Calculated properties

compound & symmetry & method & formation energy per atom [eV per atom] \\
\hline
CdPb$_2$S$_2$Se & No. 139 & PET-OMAD-S (machine-learned potential) & -0.51 \\